Computed values

We ran transition-state theory on rev-vdW-DF2 on r²SCAN+rVV10 geometries on one CO2 molecule in organosilicate glass (SiCOH) with one methyl group to three Si (modelled as Si30C10O55H30) (remark: not checked against measurements; the glass is a bond-switching model; uncertain by an order of magnitude or more; a real film may be far more permeable; in some cells one of the path's saddles is unconfirmed, so the barrier may be too low) and found that its log10 of the permeability in mol/(m s Pa) (dilute gas, 200 °C, median over 5 cells) is -19.4 and its log10 of the permeability in mol/(m s Pa) (dilute gas, 400 °C, median over 5 cells) is -18.0. We ran transition-state theory on r²SCAN+rVV10 on one Ne atom in low-density amorphous form of SiO2 (at one cell's bottleneck, centred 2.95 Å from the nearest atom of the undisturbed glass, closest contact Ne to O 2.96 Å) (remark: not checked against measurements; the glass is a bond-switching model; may be far too high, as there is hardly a barrier; the top is approximate, as no saddle converged; uncertain by an order of magnitude or more; a real film may be far more permeable) and found that its log10 of the permeability in mol/(m s Pa) (that cell's, dilute gas, 25 °C) is -11.4, its log10 of the permeability in mol/(m s Pa) (that cell's, dilute gas, 200 °C) is -11.7, its log10 of the permeability in mol/(m s Pa) (that cell's, dilute gas, 400 °C) is -11.9 and its log10 of the permeability in mol/(m s Pa) (that cell's, dilute gas, 900 °C) is -12.0. We ran transition-state theory on r²SCAN+rVV10 on one H2O molecule in borophosphosilicate glass with three B and two P to 14 Si (modelled as Si28B6P4O75) (at one cell's bottleneck, in a ring of 7 Si, 1 B, 3 P and 11 O atoms, centred 2.12 Å from the nearest atom of the undisturbed glass, closest contact H to O 1.80 Å) (remark: not checked against measurements; the glass is a bond-switching model; may hold only below about 10^2 Pa; uncertain by an order of magnitude or more; a real film may be far more permeable) and found that its log10 of the permeability in mol/(m s Pa) (that cell's, dilute gas, 25 °C) is -14.4. When one NO molecule in amorphous carbon-doped silicon oxide (SiCOH) with a methyl/Si molar ratio of two thirds (represented by Si27C18O45H54) (at one cell's bottleneck, centred 1.58 Å from the nearest atom of the undisturbed glass, closest contact O to H 2.47 Å) is calculated with transition-state theory on r²SCAN+rVV10 (remark: not checked against measurements; the glass is a bond-switching model; the search can miss sites where the gas takes an electron or reacts; uncertain by an order of magnitude or more; a real film may be far more permeable), the log10 of the permeability in mol/(m s Pa) (that cell's, dilute gas, 25 °C) is -16.6, the log10 of the permeability in mol/(m s Pa) (that cell's, dilute gas, 200 °C) is -15.7 and the log10 of the permeability in mol/(m s Pa) (that cell's, dilute gas, 400 °C) is -15.2. We ran transition-state theory on rev-vdW-DF2 on r²SCAN+rVV10 geometries on one Ar atom in Si36F8O68 model of FSG (SiOF) containing 7 atom % F (remark: not checked against measurements; the glass is a bond-switching model; uncertain by an order of magnitude or more; a real film may be far more permeable) and found that its log10 of the permeability in mol/(m s Pa) (dilute gas, 200 °C, median over 5 cells) is -22.1, its log10 of the permeability in mol/(m s Pa) (dilute gas, 400 °C, median over 5 cells) is -19.6 and its log10 of the permeability in mol/(m s Pa) (dilute gas, 900 °C, median over 5 cells) is -17.2. When one NH3 molecule in a-SiOCN (11 at.% H, Si40O40N18C10H14 supercell) is calculated with transition-state theory on r²SCAN on r²SCAN+rVV10 geometries (remark: not checked against measurements; the glass is a bond-switching model; uncertain by an order of magnitude or more; a real film may be far more permeable), the log10 of the permeability in mol/(m s Pa) (dilute gas, 200 °C, median over 5 cells) is -23.8 and the log10 of the permeability in mol/(m s Pa) (dilute gas, 400 °C, median over 5 cells) is -21.3. When one Xe atom in a-SiCN:H with 21 at.% H (modeled as Si46N32C26H28) (at one cell's bottleneck, in a ring of 11 Si, 5 C and 6 N atoms, centred 1.83 Å from the nearest atom of the undisturbed glass, closest contact Xe to H 2.49 Å) is calculated with transition-state theory on r²SCAN+rVV10 (remark: not checked against measurements; the glass is a bond-switching model; uncertain by an order of magnitude or more; a real film may be far more permeable), the log10 of the permeability in mol/(m s Pa) (that cell's, dilute gas, 25 °C) is -42.1, the log10 of the permeability in mol/(m s Pa) (that cell's, dilute gas, 200 °C) is -31.8 and the log10 of the permeability in mol/(m s Pa) (that cell's, dilute gas, 400 °C) is -26.6. We ran transition-state theory on rev-vdW-DF2 on r²SCAN+rVV10 geometries on one N2 molecule in non-crystalline SiC hydrogenated to 42 at.% H (cell formula Si40C44H60) (remark: not checked against measurements; the glass is a bond-switching model; uncertain by an order of magnitude or more; a real film may be far more permeable; in some cells the top is approximate, as no saddle converged) and found that its log10 of the permeability in mol/(m s Pa) (dilute gas, 25 °C, median over 5 cells) is -50.0, its log10 of the permeability in mol/(m s Pa) (dilute gas, 200 °C, median over 5 cells) is -37.2 and its log10 of the permeability in mol/(m s Pa) (dilute gas, 400 °C, median over 5 cells) is -30.6. We ran transition-state theory on r²SCAN on r²SCAN+rVV10 geometries on one HF molecule in hydrogenated silicon nitride glass (SiN:H, H atomic fraction 20%) represented by Si44N62H26 (remark: not checked against measurements; the glass is a bond-switching model; may hold only below about 10^-1 Pa; for the intact gas, which may also react with the glass; may be too low, as a cell with no path isn't counted; uncertain by an order of magnitude or more; a real film may be far more permeable; in some cells one of the path's saddles is unconfirmed, so the barrier may be too low) and found that its log10 of the permeability in mol/(m s Pa) (dilute gas, 25 °C, median over 3 cells) is -21.6. When one HF molecule in a-SiBCN (8 at.% H, Si28B24N54C8H10 supercell) (at one cell's bottleneck, in a ring of 5 Si, 4 B, 1 C and 8 N atoms, centred 1.73 Å from the nearest atom of the undisturbed glass, closest contact F to H 1.79 Å) is calculated with transition-state theory on r²SCAN+rVV10 (remark: not checked against measurements; the glass is a bond-switching model; for the intact gas, which may also react with the glass; uncertain by an order of magnitude or more; a real film may be far more permeable), the log10 of the permeability in mol/(m s Pa) (that cell's, dilute gas, 200 °C) is -12.9 and the log10 of the permeability in mol/(m s Pa) (that cell's, dilute gas, 400 °C) is -13.4. We ran transition-state theory on r²SCAN+rVV10 on one N2 molecule in amorphous HfSiO4 network (at one cell's bottleneck, in a ring of 4 Hf, 2 Si and 6 O atoms, centred 1.96 Å from the nearest atom of the undisturbed glass, closest contact N to O 2.51 Å) (remark: not checked against measurements; a learned potential made the glass; uncertain by an order of magnitude or more; a real film may be far more permeable) and found that its log10 of the permeability in mol/(m s Pa) (that cell's, dilute gas, 25 °C) is -37.0, its log10 of the permeability in mol/(m s Pa) (that cell's, dilute gas, 200 °C) is -29.0, its log10 of the permeability in mol/(m s Pa) (that cell's, dilute gas, 400 °C) is -24.9 and its log10 of the permeability in mol/(m s Pa) (that cell's, dilute gas, 900 °C) is -20.6. We ran transition-state theory on r²SCAN+rVV10 on one triplet O2 molecule in OSG (SiCOH) with one methyl group per Si atom (modeled as Si22C22O33H66) (at one cell's bottleneck, centred 1.5 Å from the nearest atom of the undisturbed glass, closest contact O to H 2.47 Å) (remark: not checked against measurements; the glass is a bond-switching model; the search can miss sites where the gas takes an electron or reacts; the gas only turns or shifts at the saddle; the top is approximate, as no saddle converged; uncertain by an order of magnitude or more; a real film may be far more permeable) and found that its log10 of the permeability in mol/(m s Pa) (that cell's, dilute gas, 25 °C) is -16.2, its log10 of the permeability in mol/(m s Pa) (that cell's, dilute gas, 200 °C) is -15.5 and its log10 of the permeability in mol/(m s Pa) (that cell's, dilute gas, 400 °C) is -15.1. We ran transition-state theory on r²SCAN+rVV10 on one HF molecule in a-SiCN:H with 39 at.% H (modeled as Si36N22C28H54) (remark: not checked against measurements; the glass is a bond-switching model; may hold only below about 10^-1 Pa; for the intact gas, which may also react with the glass; uncertain by an order of magnitude or more; a real film may be far more permeable; in some cells a lower path may be missing, or the barrier is only a lower bound for its path, or the top is approximate, as no saddle converged, or what the saddle joins is unconfirmed) and found that its log10 of the permeability in mol/(m s Pa) (dilute gas, 25 °C, median over 5 cells) is -11.4. When one H2O molecule in phosphosilicate glass with one P to eight Si (modelled as Si32P4O74) is calculated with transition-state theory on r²SCAN on r²SCAN+rVV10 geometries (remark: not checked against measurements; the glass is a bond-switching model; uncertain by an order of magnitude or more; a real film may be far more permeable; in some cells a lower path may be missing, or one of the path's saddles is unconfirmed, so the barrier may be too low), the log10 of the permeability in mol/(m s Pa) (dilute gas, 200 °C, median over 5 cells) is -20.1, the log10 of the permeability in mol/(m s Pa) (dilute gas, 400 °C, median over 5 cells) is -18.7 and the log10 of the permeability in mol/(m s Pa) (dilute gas, 900 °C, median over 5 cells) is -17.1. When one Ne atom in hydrogenated amorphous carbon (a-C:H) with 36% H (modelled as C96H54) (at one cell's bottleneck, centred 1.89 Å from the nearest atom of the undisturbed glass, closest contact Ne to H 1.99 Å) is calculated with transition-state theory on r²SCAN+rVV10 (remark: not checked against measurements; the glass is a bond-switching model; uncertain by an order of magnitude or more; a real film may be far more permeable), the log10 of the permeability in mol/(m s Pa) (that cell's, dilute gas, 25 °C) is -20.4, the log10 of the permeability in mol/(m s Pa) (that cell's, dilute gas, 200 °C) is -17.8 and the log10 of the permeability in mol/(m s Pa) (that cell's, dilute gas, 400 °C) is -16.5. When one Ar atom in borosilicate glass (BSG) with 4 B atoms per 15 Si atoms (Si30B8O72 cell) is calculated with transition-state theory on PBE0-D3(BJ) on r²SCAN+rVV10 geometries (remark: not checked against measurements; the glass is a bond-switching model; uncertain by an order of magnitude or more; a real film may be far more permeable), the log10 of the permeability in mol/(m s Pa) (dilute gas, 200 °C, median over 5 cells) is -24.8, the log10 of the permeability in mol/(m s Pa) (dilute gas, 400 °C, median over 5 cells) is -21.6 and the log10 of the permeability in mol/(m s Pa) (dilute gas, 900 °C, median over 5 cells) is -18.4. We ran transition-state theory on r²SCAN+rVV10 on one Kr atom in amorphous Al2O3 network (remark: not checked against measurements; a learned potential made the glass; uncertain by an order of magnitude or more; a real film may be far more permeable; in some cells the gas only turns or shifts at the saddle, or one of the path's saddles is unconfirmed, so the barrier may be too low, or a lower path may be missing, or the top is approximate, as no saddle converged) and found that its log10 of the permeability in mol/(m s Pa) (dilute gas, 25 °C, median over 5 cells) is -123.0, its log10 of the permeability in mol/(m s Pa) (dilute gas, 200 °C, median over 5 cells) is -82.8 and its log10 of the permeability in mol/(m s Pa) (dilute gas, 400 °C, median over 5 cells) is -62.4. We ran transition-state theory on r²SCAN+rVV10 on one HF molecule in amorphous SiO2 containing one OH for every six silicon atoms (simulated as Si36O75H6) (at one cell's bottleneck, in a ring of 9 Si and 9 O atoms, centred 2.17 Å from the nearest atom of the undisturbed glass, closest contact H to O 1.73 Å) (remark: not checked against measurements; the glass is a bond-switching model; may hold only below about 10^1 Pa; uncertain by an order of magnitude or more; a real film may be far more permeable) and found that its log10 of the permeability in mol/(m s Pa) (that cell's, dilute gas, 25 °C) is -13.0. When one H2 molecule in amorphous Al3O3N (at one cell's bottleneck, in a ring of 5 Al, 1 N and 4 O atoms, centred 1.87 Å from the nearest atom of the undisturbed glass, closest contact H to O 2.02 Å) is calculated with transition-state theory on r²SCAN+rVV10 (remark: not checked against measurements; a learned potential made the glass; bonds of the glass change; for the intact gas, which may also react with the glass; uncertain by an order of magnitude or more; a real film may be far more permeable), the log10 of the permeability in mol/(m s Pa) (that cell's, dilute gas, 25 °C) is -44.5, the log10 of the permeability in mol/(m s Pa) (that cell's, dilute gas, 200 °C) is -33.0 and the log10 of the permeability in mol/(m s Pa) (that cell's, dilute gas, 400 °C) is -27.2. When one H2O molecule in amorphous SiOₓ with x = 1.75 (modelled as Si40O70) (at one cell's bottleneck, in a ring of 8 Si and 7 O atoms, centred 2.43 Å from the nearest atom of the undisturbed glass, closest contact H to O 1.85 Å) is calculated with transition-state theory on r²SCAN+rVV10 (remark: not checked against measurements; the glass is a bond-switching model; may hold only below about 10^3 Pa; uncertain by an order of magnitude or more; a real film may be far more permeable), the log10 of the permeability in mol/(m s Pa) (that cell's, dilute gas, 25 °C) is -15.7. When one Ar atom in amorphous hydrogenated silicon with 10 at.% hydrogen content (simulated as H12Si108) (at one cell's bottleneck, in a ring of 12 Si atoms, centred 2.18 Å from the nearest atom of the undisturbed glass, closest contact Ar to Si 2.61 Å) is calculated with transition-state theory on r²SCAN+rVV10 (remark: not checked against measurements; a learned potential made the glass; uncertain by an order of magnitude or more; a real film may be far more permeable), the log10 of the permeability in mol/(m s Pa) (that cell's, dilute gas, 25 °C) is -103.8, the log10 of the permeability in mol/(m s Pa) (that cell's, dilute gas, 200 °C) is -70.8 and the log10 of the permeability in mol/(m s Pa) (that cell's, dilute gas, 400 °C) is -54.1. We ran transition-state theory on r²SCAN+rVV10 on one He atom in amorphous HfO2 network (at one cell's bottleneck, in a ring of 3 Hf and 3 O atoms, centred 1.62 Å from the nearest atom of the undisturbed glass, closest contact He to O 1.94 Å) (remark: not checked against measurements; a learned potential made the glass; uncertain by an order of magnitude or more; a real film may be far more permeable) and found that its log10 of the permeability in mol/(m s Pa) (that cell's, dilute gas, 25 °C) is -51.3, its log10 of the permeability in mol/(m s Pa) (that cell's, dilute gas, 200 °C) is -37.3 and its log10 of the permeability in mol/(m s Pa) (that cell's, dilute gas, 400 °C) is -30.2. When one N2 molecule in amorphous Al2SiO5 network is calculated with transition-state theory on PBE0-D3(BJ) on r²SCAN+rVV10 geometries (remark: not checked against measurements; a learned potential made the glass; uncertain by an order of magnitude or more; a real film may be far more permeable; in some cells a lower path may be missing, or the top is approximate, as no saddle converged), the log10 of the permeability in mol/(m s Pa) (dilute gas, 25 °C, median over 5 cells) is -65.6, the log10 of the permeability in mol/(m s Pa) (dilute gas, 200 °C, median over 5 cells) is -47.2, the log10 of the permeability in mol/(m s Pa) (dilute gas, 400 °C, median over 5 cells) is -37.8 and the log10 of the permeability in mol/(m s Pa) (dilute gas, 900 °C, median over 5 cells) is -28.2. We ran transition-state theory on r²SCAN+rVV10 on one Cl2 molecule in amorphous silicon oxycarbide with 9% C and no H (modelled as Si42C10O64) (at one cell's bottleneck, in a ring of 12 Si, 2 C and 10 O atoms, centred 2.88 Å from the nearest atom of the undisturbed glass, closest contact Cl to O 2.93 Å) (remark: not checked against measurements; the glass is a bond-switching model; for the intact gas, which may also react with the glass; the top is approximate, as no saddle converged; uncertain by an order of magnitude or more; a real film may be far more permeable) and found that its log10 of the permeability in mol/(m s Pa) (that cell's, dilute gas, 200 °C) is -13.9, its log10 of the permeability in mol/(m s Pa) (that cell's, dilute gas, 400 °C) is -14.3 and its log10 of the permeability in mol/(m s Pa) (that cell's, dilute gas, 900 °C) is -14.5.